Computed values

Within PBEsol, anti-site disordering in cubic RuAl in No. 221 (long-range order parameter S = 0.75 (S = 1 fully ordered, S = 0 fully random), ferromagnetic starting moments) is found to have a shortest Al–Al distance of 2.56 angstrom, a d_min(Al–Ru) of 2.44 angstrom and a shortest Ru–Ru distance of 2.44 angstrom.